First-principles data

- amorphous Ga-Zn-O with Ga:Zn = 1:1, O atom (bonded to 2 Ga and 1 Zn; 3.02 Å from the defect) at interstitial H (charge -1; as a hydroxyl; nearest metals Zn at 2.4 Å, Ga at 2.5 Å, Ga at 2.6 Å, Zn at 2.6 Å and Ga at 2.9 Å): HSE06 on r2SCAN geometries (remark: such values missed their lab check; a learned potential made the glass; metals trap two of the electrons) oxygen-17 quadrupolar coupling C_Q 4.65 MHz
- amorphous In-Ga-O with In:Ga = 1:1, O atom (bonded to 1 In and 2 Ga at 1.85 to 2.20 Å), pristine structure from quench run 8: HSE06 on r2SCAN geometries (remark: such values missed their lab check; a learned potential made the glass) oxygen-17 quadrupolar coupling C_Q 5.82 MHz
- amorphous In-Ga-O with In:Ga = 1:5, O atom (bonded to 2 In and 1 Ga; 3.26 Å from the defect) at interstitial H (charge +1; as a hydroxyl; nearest metals Ga at 2.4 Å, Ga at 2.6 Å, Ga at 2.7 Å, In at 2.8 Å and In at 2.9 Å): HSE06 on r2SCAN geometries (remark: such values missed their lab check; a learned potential made the glass) oxygen-17 quadrupolar coupling C_Q 6.19 MHz
- amorphous In-Ga-O with In:Ga = 1:2, O atom (bonded to 1 In and 2 Ga at 1.83 to 2.22 Å), pristine structure from quench run 4: r²SCAN (remark: such values missed their lab check; a learned potential made the glass) oxygen-17 quadrupolar coupling C_Q 4.04 MHz, ηQ 0.64
- amorphous In-Zn-O with In:Zn = 5:1, O atom (bonded to 3 In and 1 Zn at 2.03 to 2.24 Å), pristine structure from quench run 7: r²SCAN (remark: such values missed their lab check; a learned potential made the glass) oxygen-17 quadrupolar coupling C_Q 2.79 MHz, ηQ 0.76
- amorphous In-Ga-Zn-O (In:Ga:Zn = 3:1:2), O atom (bonded to 2 In and 2 Zn; 3.67 Å from the defect) at interstitial H (charge -1; as a hydroxyl; nearest metals Zn at 2.6 Å, In at 2.8 Å, Ga at 2.8 Å, In at 2.8 Å and Zn at 2.9 Å): LAK on r2SCAN geometries (remark: such values missed their lab check; a learned potential made the glass; it may ionize in a larger cell; metals trap two of the electrons, and in HSE06 such forms are almost never as stable as charge +1) oxygen-17 quadrupolar coupling C_Q -1.36 MHz
- amorphous InGaZnO4 quenched at 3 K/ps, O atom (bonded to 1 Ga and 3 Zn; 2.54 Å from the defect) at an O vacancy holding one H (charge +1; as H on metal; the missing O was bonded to 2 In and 2 Zn; nearest metals Zn at 1.9 Å, In at 2.0 Å, Zn at 2.3 Å, In at 2.4 Å and Ga at 3.4 Å): LAK on r2SCAN geometries (remark: such values missed their lab check; a learned potential made the glass) oxygen-17 quadrupolar coupling C_Q -2.84 MHz
- amorphous In-Ga-Zn-O (In:Ga:Zn = 1:2:1), O atom (bonded to 2 In and 2 Ga at 1.83 to 2.50 Å), pristine structure from quench run 7: HSE06 on r2SCAN geometries (remark: such values missed their lab check; a learned potential made the glass) oxygen-17 quadrupolar coupling C_Q -3.46 MHz
- amorphous In-Zn oxide (In:Zn = 1:5), O atom (bonded to 4 Zn at 1.92 to 2.18 Å), defect-free, quenched sample 5: r²SCAN (remark: such values missed their lab check; a learned potential made the glass) oxygen-17 quadrupolar coupling C_Q 5.09 MHz, ηQ 0.27
- amorphous In-Ga-Zn-O (In:Ga:Zn = 2:1:3), O atom (neighbours Ga at 1.86 Å (which has 4 O), Zn at 1.89 Å (4 O), Zn at 2.02 Å (4 O); 3.76 Å from the defect) at an O vacancy holding one H (charge -1; as H on metal; the missing O was bonded to 2 In and 1 Ga; nearest metals Ga at 2.0 Å, In at 2.4 Å, In at 2.4 Å, Zn at 3.1 Å and Ga at 3.1 Å): LAK on r2SCAN geometries (remark: such values missed their lab check; a learned potential made the glass; it may ionize in a larger cell; metals trap two of the electrons, and in HSE06 such forms are almost never as stable as charge +1; includes a lasting rearrangement of the glass; the sign means little, as η is near 1) oxygen-17 quadrupolar coupling C_Q 2.75 MHz, ηQ 0.99
- amorphous Ga-Zn-O with Ga:Zn = 1:5, O atom (bonded to 1 Ga and 2 Zn; 3.96 Å from the defect) at an O vacancy (charge +2; the missing O was bonded to 4 Zn; nearest metals Zn at 2.1 Å, Zn at 2.4 Å, Zn at 2.6 Å, Zn at 3.0 Å and Ga at 3.2 Å): HSE06 on r2SCAN geometries (remark: such values missed their lab check; a learned potential made the glass; includes a lasting rearrangement of the glass) oxygen-17 quadrupolar coupling C_Q 3.44 MHz
- amorphous In-Ga-Zn-O (In:Ga:Zn = 5:1:6), O atom (bonded to 2 In and 2 Zn; 3.06 Å from the defect) at an O vacancy holding one H (charge +1; as H on metal; the missing O was bonded to 4 Zn; nearest metals Zn at 1.9 Å, Zn at 1.9 Å, Zn at 1.9 Å, Zn at 2.2 Å and Ga at 3.4 Å): r²SCAN (remark: such values missed their lab check; a learned potential made the glass; the sign means little, as η is near 1) oxygen-17 quadrupolar coupling C_Q -1.34 MHz, ηQ 0.93
- amorphous In-Zn oxide (In:Zn = 1:2), O atom (bonded to 3 In and 1 Zn; 3.94 Å from the defect) at an O vacancy holding one H (charge +1; as H on metal; the missing O was bonded to 4 Zn; nearest metals Zn at 1.9 Å, Zn at 1.9 Å, Zn at 2.0 Å, Zn at 2.5 Å and Zn at 3.5 Å): r²SCAN (remark: such values missed their lab check; a learned potential made the glass) oxygen-17 quadrupolar coupling C_Q -1.87 MHz, ηQ 0.89
- amorphous In-Ga-Zn-O (In:Ga:Zn = 10:1:1), O atom (bonded to 3 In and 1 Zn at 2.04 to 2.28 Å), pristine structure from quench run 5: HSE06 on r2SCAN geometries (remark: such values missed their lab check; a learned potential made the glass) oxygen-17 quadrupolar coupling C_Q 3.64 MHz
- amorphous Ga2O3, O atom (neighbours Ga at 1.85 Å (which has 4 O), Ga at 1.94 Å (5 O), Ga at 2.05 Å (5 O); 2.5 Å from the defect) at an O vacancy (charge +2; the missing O was bonded to 3 Ga; nearest metals Ga at 2.2 Å, Ga at 2.5 Å, Ga at 2.5 Å, Ga at 3.0 Å and Ga at 3.6 Å): HSE06 on r2SCAN geometries (remark: such values missed their lab check; a learned potential made the glass) oxygen-17 quadrupolar coupling C_Q -5.74 MHz, ηQ 0.87
- amorphous In-Ga-Zn-O (In:Ga:Zn = 3:2:1), O atom (bonded to 3 In and 1 Zn at 2.04 to 2.26 Å), pristine structure from quench run 6: r²SCAN (remark: such values missed their lab check; a learned potential made the glass; the sign means little, as η is near 1) oxygen-17 quadrupolar coupling C_Q 1.93 MHz, ηQ 0.98